Simulation summary

## p(2×2)-O/Ir(111) (0.25 ML, fcc hollow), surface Ir atom (bonded to O and 9 Ir, and to O of the adsorbate; 1.1 Å below the adsorbate-free surface's top heavy atom; one of 2 alike) beside intact adsorbed O3, coverage 0.98 per nm²
RPBE ΔSCF on r²SCAN+rVV10 geometries results
remark: at best metastable, as a reacted form is lower
Ir 4f7/2 XPS peak position on a Fermi-referenced binding-energy scale calibrated with one measured line: 60.97 eV
Ir 4f7/2 binding energy shift relative to the substrate peak: 0.17 eV